Q: What does AM05 give for AlPTe₂Se₂ [P1, no. 1]?
A: The electron effective mass is 0.65 m0.

Task: estimate the HSE06 result for LaLiCdAs₂ [P3m1, no. 156] (under biaxial strain of -0.75% in the (0001) plane).
Answer: electron effective mass 0.42 m0

Q: What does r2SCAN+SOC give for NiPtO₄ [P3̄m1, no. 164] (-2% [0001] uniaxial strain)?
A: The electron effective mass is 1.24 m0.

Task: estimate the HSE06 result for Fr₂NiF₆ [Fm3̄m, no. 225] (under biaxial strain of +0.75% in the (001) plane) (remark: doubtful).
Answer: electron effective mass 5.10 m0

Task: estimate the r2SCAN result for CsTlLi₂Br₄ [I4̄2m, no. 121] (remark: doubtful).
Answer: electron effective mass 0.78 m0

Task: estimate the HSE06 result for Cs2La2TeSe3 [P3m1] (+1% biaxial strain in the (11-20) plane) (remark: doubtful).
Answer: electron effective mass 0.55 m0

Task: estimate the SG4 result for RbTlCu₄Cl₄I₂ [Pm, no. 6].
Answer: electron effective mass 0.62 m0

Task: estimate the LAK result for Pb5CdSeTe5 [P3m1] (on the lattice of Pb5ZnSeTe5).
Answer: electron effective mass 0.23 m0

Task: estimate the r2SCAN result for Ga₄AlAs₃Sb₂ [Imm2, no. 44].
Answer: electron effective mass 0.05 m0

Q: What does PBEsol give for SnSi₂O₆ [C222, no. 21] (under biaxial strain of -1.2% in the (001) plane)?
A: The electron effective mass is 0.62 m0.

Task: estimate the HSE06+D3 result for HfTi₂SnS₈ [P3m1, no. 156].
Answer: electron effective mass 0.91 m0

Task: estimate the LDA result for C₁₄H₁₄N₄O₄ [P1̄, no. 2] (under 2 GPa pressure) (remark: doubtful).
Answer: electron effective mass 2.75 m0

Q: What does r2SCAN give for CdAl2O4 [P21/m] (+2% biaxial strain in the (001) plane, other dimensions held)?
A: The electron effective mass is 0.37 m0.

Q: What does TM give for Sb₄TeSe₃Br₄ [P3m1, no. 156]?
A: The electron effective mass is 0.32 m0.

Task: estimate the r2SCAN result for Cs₂RbKCd₄P₄ [C2/m, no. 12] (under biaxial strain of +1% in the (010) plane).
Answer: electron effective mass 0.08 m0

Q: What does rVV10 give for GeCl₃F₃Si [C2/m, no. 12]?
A: The electron effective mass is 0.83 m0.

Task: estimate the HSE06 result for VSnO₄ [Pmc2₁, no. 26] (remark: doubtful).
Answer: electron effective mass 4.01 m0

Q: What does r2SCAN give for PbSbSe2I [C2/m] (at 6 GPa)?
A: The electron effective mass is 0.25 m0.

Task: estimate the rVV10 result for P4SO6 [P21/c] (at 1 GPa).
Answer: electron effective mass 1.39 m0

Q: What does PBEsol give for AgC2N3 [Pnma] (+2.4% biaxial strain in the (100) plane) (remark: doubtful)?
A: The electron effective mass is 0.79 m0.

Q: What does HSE06 give for rutile SnO₂ [P4₂/mnm, no. 136] (under biaxial strain of -1.5% in the (100) plane)?
A: The electron effective mass is 0.24 m0.
Experimentally, unstrained SnO2 (P42/mnm) has an electron mass of 0.3 m_e (density-of-states).

Task: estimate the AM05+U result for BaSr₃O₄ [Pm3̄m, no. 221].
Answer: electron effective mass 0.51 m0

Q: What does PBEsol give for GdLa₂O₄Cl [P4/mmm, no. 123]?
A: The electron effective mass is 0.60 m0.

Q: What does PBEsol give for chalcopyrite AgGaS₂ (+1.6% biaxial strain parallel to (110), zero out-of-plane strain)?
A: The electron effective mass is 0.13 m0.